Calculated properties

[DFT-HSE06] ZnKP (P63/mmc, no. 194), (11-20) surface plane, slab thickness = 6.1 Å: calculated Eg (direct) = 1.772 eV